Simulation summary

Crystal; Functional; Smallest cross-interface atomic separation [Å]; Potential step due to the interface dipole [eV]
Pd3P2S8(0001) covered by Pt(111); r²SCAN+rVV10; 2.15; 0.0125
P-3m1 Ti2O(0001) on P-3m1 SrMg2As2(0001); r²SCAN+rVV10; 2.68; 2.09